[r2SCAN] Hf3Ga3AlTl5 (F222): volume = 21 Å^3/atom